First-principles data

According to GGA-PBEsol, sodium nickel oxide (P2/c, no. 13) has a ⟨dNN⟩ (Ni site, 4-fold coordination) of 1.870 Å.